Calculated properties

At the rev-vdW-DF2//r2SCAN+rVV10 level, the reaction O-H* + (O)2HfCl2* → (O)3HfCl* + HCl (later ligand exchange; following O-H* + HfCl4 → O-HfCl3* + HCl and then O-H* + O-HfCl3* → (O)2HfCl2* + HCl; the grafted Hf is bonded to two O and one OH of the surface) on a-SiO$_2$ surface, OH coverage 4.1 nm⁻² (surface cell area 1.45 nm²) (remark: r2SCAN+rVV10 missed its lab check on barriers; one patch of a glass that a learned potential made) shows an E$_a$ of 0.88 eV, a reverse barrier from the adsorbed products of 0.29 eV and an E$_a$,overall incl. desorption (largest energy increase from any state to a later one) of 1.17 eV.
According to r2SCAN+rVV10, one Ca atom on free-standing graphene with a single C vacancy (where it lands) (remark: this method missed its lab check) has a d$_⊥$ from the sheet mid-plane of 2.00 Å.
Measurements on Co (phase not stated) find a work function of 5 eV (typical literature value). At the LDA on rescaled PBEsol geometries level, the Co (11$\bar{2}$8) surface [P6$_3$/mmc, no. 194] (miscut from (0001), without reconstruction) (remark: not checked against measurements) shows a vacuum work function of 4.81 eV.
At the rev-vdW-DF2 level, the reaction NH2NH* → NHNH* + H* on Ru(0001) precovered with 9.8 F per nm² (1.02 nm² cell) shows a r(N···H) of the scissile bond in the transition structure of 1.58 Å, an absolute value of the transition-state imaginary frequency, frozen slab of 1167 1/cm, a q$_{Bader}$(ads) at the TS of -0.05 e and a change in forward activation energy on including zero-point energy of -0.26 eV.
According to optB88-vdW//rev-vdW-DF2, Co(CH$_2$CHCH$_2$)(CO)$_3$* → Co(CO)$_3$* + CH$_2$CHCH$_2$* on Si-terminated CoSi$_2$(111) (remark: this method puts whole depositions too far uphill; an adsorbed state has a lower form, perhaps behind a barrier) has a reaction energy relative to isolated adsorbed species, without coadsorbate interactions of -1.43 eV.
According to r2SCAN, a Zn atom (bonded to 4 O; 3.08 Å from the defect) at interstitial H (charge +1; as a hydroxyl; nearest metals Zn at 2.6 Å, In at 2.6 Å, In at 2.7 Å, Zn at 2.9 Å and Zn at 3.1 Å) in low-density non-crystalline InGaZnO$_4$ (mass density 5.24 g/cm³) (remark: such values missed their lab check; a learned potential made the glass) has a C_Q(⁶⁷Zn) of 19.9 MHz and a quadrupolar asymmetry parameter η$_Q$ of 0.11.
At the r2SCAN + Landauer transport level, Ag at the Σ11 (113)[1$\bar{1}$0] symmetric tilt grain boundary in fcc Ir (sitting substitutionally on Ir positions, solute excess counted as 2.72 solute atoms per nm²) (remark: this method missed its lab check on pure metals' clean boundaries; may not be converged) shows an increase in resistance-area product over the clean boundary of 0.203 fΩ m², a RA product of 0.487 fΩ m², a 1 − T̄ (T̄ = mean electron transmission probability) of 49.8 % and a conductance per area from the Landauer formula of 1.022 ×10¹⁵ S/m².
At the harmonic transition-state theory on RPBE//rev-vdW-DF2 level, the reaction AlCpI2* → AlI2* + (Cp)* on Al/Co-terminated CoAl(110) (remark: the barrier may be far too high, as the path may not begin at the reactant's lowest pose; only an estimate, as no saddle converged) shows a log10 of the reactive sticking coefficient at 300 °C of 0.0.
At the r2SCAN+rVV10 level, pseudomorphic Os on clean Ta-terminated θ-TaN(0001) (overlayer coverage Θ = 1 monolayer) (remark: the slab's magnetism may be an artefact) shows a surface work function of 4.55 eV, a shortest adlayer–Ta(substrate) interatomic distance, first adlayer of 2.63 Å, a Bader partial charge per atom in the first layer of -0.64 e, an abs(μ$_{spin}$) per atom (Hirshfeld, top layer) of 0.00 μ_B and a top-layer d-band centroid relative to the Fermi energy of -0.85 eV.
According to r2SCAN, Hf$_{0.5}$Zr$_{0.5}$O$_2$ + 12.5 at.% Ga (cation basis), orthorhombic Pbca, antipolar, with 3.12% of O sites empty to balance the dopant charge (fully relaxed, single Hf$_{14}$Zr$_{14}$Ga$_4$O$_{62}$ SQS) (remark: not checked against measurements) has a min(a$_{pc}$, b$_{pc}$, c$_{pc}$) of 5.012 Å, an intermediate-length cell edge in the pseudocubic setting of 5.063 Å and a longest pseudocubic lattice constant of 5.205 Å.
According to harmonic transition-state theory on rev-vdW-DF2, the elementary step MoO$_2$(NH$_2$)Cl$_2$* → MoO$_2$Cl$_2$* + NH$_2$* on the Mo/N termination of β-Mo$_2$N(001) (remark: this method missed its lab check on barriers) has a log10 k$_{fwd}$ (s⁻¹) at 200 °C of 7.6, a log10 k$_{fwd}$ (s⁻¹) at 300 °C of 8.6, a log10 k$_{fwd}$ (s⁻¹) at 400 °C of 9.2 and a log10 k$_b$ (s⁻¹ per site, unit coverages) at 300 °C of 2.5.
At the LC-ωPBE-D3(BJ)/SMD//B3LYP-D4 level, the aqueous-phase reaction between HF and SiH(GeH$_3$)$_2$(SiH$_3$) forming SiHF(GeH$_3$)$_2$ and SiH$_4$ (1 M undissociated species in pure water, implicit solvent only) (remark: checked against only a few measurements; the continuum hydrates HF too weakly) shows a ΔG$_{rxn}$ at 25 °C of -80.3 kJ/mol.
According to ωB97M-V//ωB97X-D3(BJ), gaseous Fe(C2H4)(CO)3 (name: tricarbonyl(ethylene)iron) (remark: a ground state's spin is unsure; spin-contaminated) has a negative-ion energy change on relaxing from the neutral's geometry of -0.63 eV.
According to transition-state theory on HSE06-D3(BJ)//r2SCAN+rVV10, the reaction Mo(cht)(CO)3 → Mo(cht)(CO)2* + CO (Mo(cht)(CO)3 = tricarbonyl(cycloheptatriene)molybdenum) on amorphous Ta2O5 with 4.7 OH per nm² (1.27 nm² cell, gas at 10 Pa) (remark: r2SCAN+rVV10 missed its lab check on sticking probabilities; one patch of a glass that a learned potential made; other bonds change too; the slab has a lower form) has an Arrhenius activation energy E$_a$ with the adsorbed state as initial state, T = 250 °C of 1.79 eV, a lg(k/s⁻¹) for the reaction starting from the adsorbed state, 250 °C of -5.1, a log10 of the rate constant of the reverse reaction in s⁻¹ at 250 °C of 5.0 and a log10 of the probability of reaction per gas-surface collision at 250 °C of -9.4.
According to PBEsol, the band of the Si-Cl stretch of Cl bonded to Si (one mode per cell) at the reacting site after the step AsCl3(g) → AsCl2* + Cl* (at the two atoms of one dimer (bare Si and bare Si)) on otherwise Cl-covered Si(001)-2×1 (2.4 nm² cell) (remark: not checked against measurements; the product may have lower forms) has an IR intensity per cell from the dynamic dipole normal to the surface of 7.4 km/mol.
According to ωB97X-D3(BJ), the reactant complex of the gas-phase reaction Hf(N(CH3)2)3Cp + SiH3OH → Hf(N(CH3)2)3(OSiH3) + CpH (singlet; second reactant: a molecular model of a lone silanol, in its smallest model; surface modeled: silica) has a distance between the H and C atoms that become bonded in the reaction of 3.21 Å and a MBO(H–C) for the bond formed during the reaction of 0.00.
At the r2SCAN level, wurtzite-phase AlN in which 2.08% vacancies on the cation sublattice are compensated by 2.08% vacancies on the nitrogen sublattice (no applied stress or strain, modeled with an Al$_{47}$N$_{47}$ cell) (remark: the same calculation in r2SCAN+rVV10 missed its lab check) shows an ε$_{xx}$^∞ (x ⊥ c) of 4.25 and a high-frequency dielectric constant parallel to the c axis of 4.38.
At the r2SCAN+rVV10 level, ZrCl4 adsorbed on TiN(111), with a full layer of O in the places of the next N (coverage 1.08 per nm², intact) (remark: not checked against measurements; an idealized termination; at best metastable, as a reacted form is lower in r2SCAN+rVV10) shows an adsorption energy, defined as E(adsorbate/surface) − E(surface) − E(free adsorbate) of -0.49 eV.
At the a collision-limit estimate on ωB97M(2)//PBE0-D3(BJ) level, the gas-phase reaction Mo(NtBu)2I2 → Mo(NtBu)2I + I (remark: not checked against measurements) shows a log10 of an upper bound on the high-pressure rate constant in s⁻¹ at 200 °C of -15.7, a log10 of an upper bound on the high-pressure rate constant in s⁻¹ at 300 °C of -9.9 and a log10 of an upper bound on the high-pressure rate constant in s⁻¹ at 400 °C of -5.8.
According to CCSD(T)//ωB97X-D3(BJ), the gas-phase ion-pair formation e⁻ + NbOCl2 → NbCl2⁺ + O⁻ + e⁻ (remark: not checked against measurements; some of this molecule's thresholds have a large triples correction) has a thermochemical onset at 0 K of 14.19 eV.
According to harmonic transition-state theory on rev-vdW-DF2, the hydrogen-transfer step N$_2$H$_4$* + Me-amd* → NH$_2$NH* + HMe-amd* over Rh(111) (HMe-amd: N,N'-dimethylacetamidine, Me-amd: N,N'-dimethylacetamidinate) (remark: this method missed its lab check on barriers) has a common logarithm of the rate constant of the forward reaction in s⁻¹ per site, at 200 °C and unit coverages of 7.0, a common logarithm of the rate constant of the forward reaction in s⁻¹ per site, at 300 °C and unit coverages of 7.6, a common logarithm of the rate constant of the forward reaction in s⁻¹ per site, at 400 °C and unit coverages of 8.0 and a log10 k$_b$ (s⁻¹ per site, unit coverages) at 300 °C of 6.9.
According to ωB97M-V/SMD//B3LYP-D4, the first transition state in the aqueous cleavage of the Zr-O bond of ZrF3-OZr(OH)3 (a cluster model of ZrO2) by H3PO4 (3 further explicit waters, etchant at 1 mol/L, a path on which the metal first binds the new group; at this point: Zr-O forms) has a Zr-O Wiberg bond order (bond to the leaving group) of 0.97, an intrinsic atomic orbital partial charge on the central zirconium atom of 1.89 e, a partial charge on the leaving oxygen from intrinsic atomic orbital analysis of -0.79 e and a Wiberg bond order of the Zr–O bond being formed of 0.08.
At the r2SCAN ΔSCF on r2SCAN+rVV10 geometries level, a C atom (bonded to 3 H and O; one of 4 alike) of intact adsorbed Hf(OMe)4 on amorphous Si$_3$N$_4$ with NH$_2$ and NH surface densities of 4.3 and 4.3 nm⁻², respectively (adsorbate coverage of 0.86 per nm²) (remark: not checked against measurements; one small patch, and a learned potential made the glass; the surface is metastable, as it has a lower form) shows a C 1s ΔBE vs. C bonded to 3 H and O in Hf(OMe)4 gas of -1.43 eV, an initial-state part of the C 1s shift (relative to C bonded to 3 H and O in gaseous Hf(OMe)4) of -0.12 eV and a final-state (screening) part of the C 1s shift (relative to C bonded to 3 H and O in gaseous Hf(OMe)4) of -1.31 eV.
At the r2SCAN level, 4H-SiC (P63mc) with B on 6.25% of the C sites (3.0×10²¹ cm⁻³) (periodic array of neutral dopants, site beside 4 Si (quasi-cubic), at the undoped r2SCAN lattice, site symmetry 3m, no spin-orbit coupling) (remark: not checked against measurements; another form is close in energy, and other methods may prefer it; its carriers are neither clearly free nor bound; the valence band edge is ill-defined) shows a calculated average position of the spin-majority impurity-derived gap band with respect to the valence band top of 0.07 eV, a calculated lower edge of the spin-up (majority) impurity band in the bandgap relative to E$_V$ of -0.31 eV, a calculated upper edge of the majority-spin impurity band in the gap, measured from the valence band maximum of 0.60 eV, an occupation of the spin-up (majority) impurity band in the bandgap of 77 %, a proportion of the impurity-induced majority-spin gap states residing on boron of 25 % and a degree of localisation of the majority-spin in-gap impurity band on the atoms neighbouring B of 25 %.